Formula  Case  Functional  Remark  O 1s binding energy shift without final-state effects, relative to the O average in the defect-free film [eV]  Initial-state O 1s core-level shift (CLS) from the same atom's binding energy in the pristine structure [eV]
InGaZnO₄ with an amorphous structure  O atom (neighbours Ga at 1.80 Å (which has 4 O), Zn at 1.86 Å (4 O), Zn at 1.94 Å (4 O); 2.52 Å from the defect) at an O vacancy (charge +2; the missing O was bonded to 1 In, 1 Ga and 1 Zn; nearest metals In at 1.7 Å, Zn at 2.1 Å, Zn at 3.0 Å, Ga at 3.1 Å and Ga at 3.4 Å)  r²SCAN  not checked against measurements; a learned potential made the glass; includes a lasting rearrangement of the glass; without the cell's charged background, about 0.2 eV higher per unit of positive charge; with the core hole its sign may differ  -0.14  -0.41